First-principles data

Within DFT (PBE), RbMnCl4 (R-3) is found to have a site magnetic moment (max.) of 3.45 Bohr magnetons, a saturation magnetization of 0.26 T and an energy advantage of parallel spin alignment over the best alternative arrangement of 18 meV per magnetic atom.
Li4O(O2) (R-3m, no. 166) was studied in G0W0@HSE06, where its lowest direct QP gap from one-shot GW starting from HSE06 equals 7.68 eV and its Eg^dir − Eg (HSE06+G0W0) equals 0.00 eV.
LaIr2Be2 (I4/mmm, no. 139) was studied in r2SCAN meta-GGA, where its ρ equals 10.75 g/cc, its crystal binding energy relative to isolated atoms equals 5.83 eV per atom and its DOS(EF) equals 0.38 per eV per atom.
FeH2B2O5 (Cm, no. 8) was studied in PBEsol+U+V, where its d-projected weight at the valence-band maximum (VBM) within PBEsol+U+V equals 27 %, its average linear-response Hubbard U equals 7.08 eV and its metal–ligand Hubbard ⟨V⟩ (LR) equals 0.85 eV.